First-principles data

HSE12 gives monoclinic ScTiPd₃Au₄ [Cm, No. 8] a theoretical E_gap of 0.00 eV.

HSE06 predicts that orthorhombic CsYbI₃(001) surface [Pnma, No. 62] (4.2-Å-thick slab) (remark: 4f levels left out) has a theoretical E_gap of 4.06 eV.

rSCAN gives rhombohedral PbSnSSe(101̄0) surface [R3̄m, No. 166] (6.0-Å-thick slab) a theoretical E_gap of 0.90 eV.

HSE06 predicts that trigonal Hg₂ZnSe₃(112̄0) surface [P3m1, No. 156] (4.2-Å-thick slab) has a theoretical E_gap of 2.26 eV.

BLYP predicts that orthorhombic Cu₂Pd₄AuSn [Amm2, No. 38] has a theoretical E_gap of 0.00 eV.

r²SCAN predicts that monoclinic Pd₂Cu₃Ag₂ [Cm, No. 8] has a theoretical E_gap of 0.00 eV.

r²SCAN gives monoclinic La₆Te₃SeS₂(010) surface [C2/m, No. 12] (6.4-Å-thick slab) a theoretical E_gap of 0.00 eV.

HISS predicts that tetragonal Pd₄Pt₄In [I4/mmm, No. 139] has a theoretical E_gap of 0.00 eV.

r²SCAN gives tetragonal HfCo₂Al₅(100) surface [I4/mmm, No. 139] (7.9-Å-thick slab) a theoretical E_gap of 0.00 eV.

WC predicts that tetragonal Hf₂MoSi₂ [P4/mbm, No. 127] has a theoretical E_gap of 0.00 eV.

HSE06 predicts that RbBr2Cl [Cm] has a theoretical E_gap of 3.37 eV.

HSE06 predicts that orthorhombic TlTaSe₃ [Pnma, No. 62] has a theoretical E_gap of 0.90 eV.

HSE06+D3 predicts that a nanosheet of triclinic ordered SnS₀.₅Se₁.₅ [P1̄, No. 2] (2 ML) has a theoretical E_gap of 1.50 eV.

HISS gives a (110) film of TiV2Mo (about 9 Å thick) a theoretical E_gap of 0.00 eV.

HSE06 gives tetragonal Sc₄TiIr₅ [P4/mmm, No. 123] a theoretical E_gap of 0.00 eV.

vdW-DF2 gives hexagonal ScZrIn(101̄0) surface [P6₃/mmc, No. 194] (17.3-Å-thick slab) a theoretical E_gap of 0.00 eV.